| Compound | Symmetry | Case | Theory | Result |
|---|---|---|---|---|
| (11-20) In2AlSb3 surface | P3m1, No. 156 | t_film = 6.8 Å | HSE06@PBE | ionization potential (IP) 4.98 eV |
| In3Ga3P5As | P1, No. 1 | - | PBE | computed energy gap 0.47 eV |
| (0001) alpha-quartz GeO2 surface | P3221, No. 154 | t_film = 7.6 Å | r²SCAN | E_vac − E_CBM 5.10 eV |
| (11-20) SnGe3 surface | R3m, No. 160 | hydrogen-terminated film, 6.4 Å thick | PBE | computed lowest direct band-gap energy E_dir 1.148 eV |
| Ta2NbVN4 | Amm2 | - | r²SCAN | enthalpy of formation -1.34 eV atom⁻¹ |
| Sn2CGe | R3m, No. 160 | v_Sn^{0} center (3-fold site), supercell size: 28 atoms | RPBE | DOS within ~0.4 eV of EF 0.283 states/eV per atom |
| (110) HfTiO4 surface | I41md, No. 109 | t_film = 9.4 Å | PBEsol+U | ionization potential (IP) 7.60 eV |
| MgZnAl4O8 | F-43m, No. 216 | - | MACE-MPA-0 (machine-learned potential) | bulk modulus B 192 GPa |